Ti<sub>5</sub>CN<sub>4</sub> (I4/m, #87), +0.8% (001) biaxial strain / DFT-PBE / density of states within about 0.2 eV of the Fermi level: 0.400 states/eV per atom / energy relative to the unstrained cell: 2.144 meV/atom / mean in-plane stress, positive in tension: 4.480 GPa
ordered GaSe<sub>0.5</sub>S<sub>0.5</sub>, 2D form / DFT-PBE / lowest optical phonon at the zone centre (negative if imaginary): 60.81 cm⁻¹
ZnBi<sub>2</sub>O<sub>6</sub> (P4<sub>2</sub>/mnm, #136) / SevenNet-l3i5 (machine-learned potential) / lowest optical phonon at the zone centre (negative if imaginary): 56.51 cm⁻¹
ordered In0.25Ga0.25Al0.5N (P3m1, trigonal), biaxially strained by +2% in the (0001) plane / HSEsol / calculated smallest direct gap: 2.310 eV